First-principles data

crystal & symmetry & system & functional & remark & result \\
\hline
MgSnN₂ & P3m1, #156 & (0001) biaxial strain, ε_∥ = -3%, ε_⊥ = 0 & PBE & - & mean nearest-neighbour distance 2.033 Å; distance from tin to the closest atom in its first coordination shell 1.991 Å; first-shell Sn bond distance (max.) 2.117 Å \\
Mo₆FeSe₈ & R-3, #148 & - & optB88-vdW & - & average DOS within approximately ±0.4 eV of the Fermi level 0.596 states/eV per atom; spin polarization P close to the Fermi level -12.73 %; highest spin moment of any atom 2.995 μB \\
CaMgAsI & Pmm2 & - & PBE & without LO-TO splitting & highest phonon wavenumber at q = 0 (without LO–TO splitting) 325 cm^-1 \\
HfV₃C₄ & C2/m, #12 & - & LDA & doubtful: it includes the strain energy of another functional's geometry & formation energy per atom -0.6 eV/atom \\